First-principles data

With PBEsol on r2SCAN geometries, we obtain for Nb on Ru's site in amorphous Ru50Ti50 (mean over sites) (remark: not checked against measurements; a learned potential made the glass; sites were chosen for an easy hop of the host's atom) a binding energy to a neighboring Ru vacancy (positive = attractive) of -0.16 eV.